Computed values

According to r2SCAN+rVV10, AbC AcB-stacked antiparallel bilayer PtSe2 (sites lettered from the bottom, anions in capitals) has an interlayer separation measured between the facing planes of atoms of 2.977 Å, an interlayer shear mode of rigid layers of 16.5 cm-1 and a rigid-layer breathing mode frequency of 25.1 cm-1.

According to r2SCAN with HSE06 band edges, P incorporated on the O sublattice in corundum (alumina) (remark: an unsure finite-size correction; the host's gap may be too narrow; this method missed its lab check) has a charge-state transition level (5+/4+) referenced to the VBM of 2.23 eV, a charge-state transition level (5+/4+) under the CBM of 5.88 eV, a charge-state transition level (4+/3+) referenced to the VBM of 3.16 eV, a charge-state transition level (4+/3+) under the CBM of 4.95 eV, a charge-state transition level (3+/+) referenced to the VBM of 3.50 eV and a charge-state transition level (3+/+) under the CBM of 4.61 eV.

At the r2SCAN on r2SCAN+rVV10 geometries level, a surface Ru atom (bonded to H and 9 Ru; level with the adsorbate-free surface's top heavy atom) beside intact adsorbed AlEt3 on clean Ru(0001) surface (coverage 0.99 per nm²) (remark: partly dissociated, with a bond stretched by over 18%) shows a Bader atomic charge q(Ru) in the electronic ground state of 0.00 e and a Bader charge of Ru with the core hole (hole charge included) of -0.27 e.

According to rev-vdW-DF2, RhCl(CO)2 adsorbed on Rh(111) with an Si precoverage of 9.9 nm⁻² (1.01 nm² cell) (remark: a pose with a barely broken bond is lower; an adsorbed state may be short-lived; it may split as it lands) has an adsorbate net charge from Bader charge analysis of -2.31 e, a ΔΦ_ads of -0.18 eV and a harmonic ν_max of the adsorbate of 2030 cm-1.